DFT results

## calcium peroxide (CaO<sub>2</sub>) (space group C2/c, no. 15), Sr-for-Ca substitution, substituted fraction x = 1/18
r2SCAN meta-GGA results
cell length a: 7.105 Å
lattice parameter b: 3.568 Å
lattice parameter c: 6.724 Å
⟨d<sub>NN</sub>⟩ (dopant site, 8-fold coordination): 2.507 Å
relative variation of the volume per atom: 1.053 %

## Pt9CuZn2 (space group P4/mmm), Mg substituting for Zn, 1 in 8
DFT (PBEsol) results
substitution energy: -0.99 eV